Simulation summary

| Compound | Symmetry | Case | Theory | Wavenumber of the lowest-lying optical phonon at the Brillouin zone centre (negative if imaginary) [1/cm] |
|---|---|---|---|---|
| Pb2ZrTiO6 | P4/mmm | - | SevenNet-l3i5 (machine-learned potential) | -291.6 |
| NbS2 | - | sheet | PET-OMat-S (machine-learned potential) | 211.7 |
| MnBiS2Cl | C2/m | - | SevenNet-0 (machine-learned potential) | 32.98 |
| monoclinic Ge2SnN4 | Cc | - | PBEsol | 92.61 |